Simulation summary

Q: What does DFT-r2SCAN give for TiVC2 (P4/mmm)?
A: The enthalpy of formation is -0.74 eV/atom.

Q: What does DFT-HSE06 give for LiAg$_2$SbSeS$_3$ (P1, no. 1)?
A: The calculated VBM–CBM gap is 1.67 eV.